First-principles data

We ran PBE on YFe2 (No. 194) and found that its net moment is 1.10 μB per atom. In the lab, YFe2 (cubic, Fd-3m) shows a saturation moment per atom of 0.967 μB (magnetization).
We ran r²SCAN on TiCu2Zn3 (No. 164) and found that its net moment is 0.00 μB per atom.
When LaPtGa (No. 198) is calculated with r²SCAN, the net moment is 0.00 μB per atom.
We ran r²SCAN on Mn5F12 (No. 12) and found that its net moment is 0.00 μB per atom.
We ran PBE on SmRu2SiP (I4mm) (remark: 4f moments left out) and found that its net moment is 0.00 μB per atom.
We ran r2SCANh on SrAgO2 (No. 123) and found that its net moment is 0.00 μB per atom.
When PdAs2O6 (No. 162) is calculated with HSE06, the net moment is 0.00 μB per atom.
When BaRh4Ge4 (No. 87) is calculated with r²SCAN, the net moment is 0.00 μB per atom.
We ran PBE on CaPtB (P213) and found that its net moment is 0.00 μB per atom.
When KAgHgS2 (No. 119) is calculated with r²SCAN, the net moment is 0.00 μB per atom.
When CuBS2 (No. 115) is calculated with r2SCAN+rVV10, the net moment is 0.00 μB per atom.
We ran PBE on TaV2B6 (No. 191) and found that its net moment is 0.00 μB per atom.
When Ti3Co5B2 (No. 127) is calculated with r²SCAN, the net moment is 0.00 μB per atom.
We ran PBE on Rb2BaBr4 (I-42d) and found that its net moment is 0.00 μB per atom.
When HfAuCd (No. 189) is calculated with r²SCAN, the net moment is 0.13 μB per atom.
We ran PBE on RbNaFe2O4 (No. 20) and found that its net moment is 0.00 μB per atom.
When CsAgCdP4 (No. 119) is calculated with HSEsol, the net moment is 0.00 μB per atom.
We ran r²SCAN on CaBi3O4Te2 (No. 63) and found that its net moment is 0.00 μB per atom.
We ran r²SCAN on LiCu3O4 (No. 65) and found that its net moment is 0.00 μB per atom.
When Fe2GaMoO6 (No. 146) is calculated with r2SCAN+U, the net moment is 0.70 μB per atom.
We ran PBE0 on palmierite-type Sr3V2O8 and found that its net moment is 0.00 μB per atom.
We ran r²SCAN on BaSiF6 (No. 148) and found that its net moment is 0.00 μB per atom.
We ran HSE06 on KNaTiO3 (No. 15) and found that its net moment is 0.00 μB per atom.
We ran r²SCAN on Na7O2I3 (No. 139) and found that its net moment is 0.00 μB per atom.
We ran r²SCAN on Nb2WPd (No. 65) and found that its net moment is 0.00 μB per atom.
When RbAgHfTe3 (Cmcm) is calculated with r2SCAN+rVV10, the net moment is 0.00 μB per atom.
When Sr2Mn2BiAs3 (No. 6) is calculated with r²SCAN, the net moment is 0.00 μB per atom.
When RaMnAs2 (No. 25) is calculated with r²SCAN, the net moment is 0.00 μB per atom.
When ZrPd3 (No. 166) is calculated with r²SCAN, the net moment is 0.00 μB per atom.
When K2PtF6 (P-3m1) is calculated with r²SCAN, the net moment is 0.00 μB per atom.
When ScRhTe (No. 216) is calculated with r²SCAN, the net moment is 0.00 μB per atom.
We ran r²SCAN on Na2CdSnTe4 (No. 82) and found that its net moment is 0.00 μB per atom.